Ti3Pt4 (I4/mmm), -1.6% uniaxial strain along [100] by HSEsol -> computed E_gap 0.00 eV
Ga2AlNP2 (I-4m2), -3% uniaxial strain along [001] by r²SCAN -> lowest zone-center optical phonon frequency (negative if imaginary) 117.3 cm⁻¹, average lattice thermal conductivity at 300 K 27.10 W/m·K, lattice thermal conductivity κ_⊥ (normal to c) at 300 K 30.05 W/m·K, isotropic average of the lattice thermal conductivity tensor at 300 K in the absence of isotopic disorder 27.77 W/m·K
TiPtSi (P63mc) by GGA-PBEsol -> ΔH_f -0.99 eV/atom
LaBiSc2O6 (R3) by LDA -> average volume per atom 13.0 Å³/atom
chalcopyrite ZnSiAs2, at 1.5 GPa by r²SCAN -> computed direct band gap 1.391 eV [lab value: ZnSiAs2 (I-42d) at ambient pressure: smallest direct gap = 2.13 eV (300 K, A transition, electroreflectance)]
SrI2 (R-3m) by LDA (VWN) -> computed direct band gap 3.614 eV
Ta2Pb (I4/mmm), -3.6% (110) biaxial strain by HSE -> computed E_gap 0.00 eV
Si3Se4 (Pbam) by PET-MAD-S 1.6 (machine-learned potential) (remark: without LO-TO splitting) -> top zone-centre optical mode 386 cm⁻¹
InAl4P2As3 (R3m) by r²SCAN -> lowest zone-center optical phonon frequency (negative if imaginary) 44.74 cm⁻¹, average lattice thermal conductivity at 300 K 27.43 W/m·K, lattice thermal conductivity κ_⊥ (normal to c) at 300 K 35.93 W/m·K, isotropic average of the lattice thermal conductivity tensor at 300 K in the absence of isotopic disorder 27.45 W/m·K
AlB4As5 (R3m) by r²SCAN -> ΔH_f -0.06 eV/atom
V2PtSi2 (Immm), at the lattice parameters of V2NiSi2 by GGA-PBEsol (remark: without LO-TO splitting) -> top zone-centre optical mode 687 cm⁻¹
Cs3SeO4H (P-43m) by SG4 -> static dielectric constant κ 7.6
Cu2TeF6 (R-3) by r2SCAN+D3(BJ) -> lowest zone-center optical phonon frequency (negative if imaginary) -58.61 cm⁻¹
Sr2MnO2Cl2 (I4/mmm) by r²SCAN (remark: without LO-TO splitting) -> top zone-centre optical mode 492 cm⁻¹
Sr3PBr3 (Pm-3m) by r²SCAN -> ΔH_f -2.17 eV/atom
ZnH2CdO2Cl2 (P3m1) by HSE -> computed E_gap 4.12 eV